First-principles data

crystal  space group  method  energy of formation [eV per atom]
N5 Nb4 V1  P63/mmc  DFT (r2SCAN)  -1.31
Mg3 O5 Ru1  Cmme  DFT (r2SCAN)  -2.34
Bi1 F1 Mg2 Se3  P21/c  r²SCAN+rVV10  -1.55
CaAuGaO4  P21/c  DFT (r2SCAN)  -1.81
Co1 La10 Ni1 Sb11 Th1  P1  DFT (r2SCAN)  -1.33
Ag2 Mg2 O5 Si1  I4/mcm  DFT (r2SCAN)  -1.88
CrGa  R-3m  DFT (r2SCAN)  -0.02
Rb4 S5 W1  P21/m  DFT (r2SCAN)  -1.15